Simulation summary

- SiO2 (R-3, rhombohedral): r²SCAN shifted to the HSE06 gap refractive index at long wavelengths 1.39, electronic permittivity 1.93, refractive index at 589 nm 1.40, birefringence at long wavelengths 0.002, birefringence at 589 nm 0.002, Abbe number 87 [measured: SiO2 (amorphous): refractive index = 1.45 (infrared); SiO2 (quartz (amethyst), P3121): size of the birefringence = 0.009 (single crystal); SiO2 (α-quartz, P3121): electronic permittivity = 2.4]